When Li4RuSiO6 (C2) is calculated with r2SCAN, the electron effective mass is 5.60 mₑ.

We ran r2SCAN+U on AlTi2O5 (Cmcm) and found that its electron effective mass is 2.30 mₑ.

We ran r2SCAN+rVV10 on Cs3Ca2US6 (cesium calcium uranium sulfide) (C2/m, #12) and found that its electron effective mass is 6.30 mₑ.

When Rb3LaO3 (rubidium lanthanum oxide) (Imma, #74) is calculated with r2SCAN, the electron effective mass is 0.53 mₑ.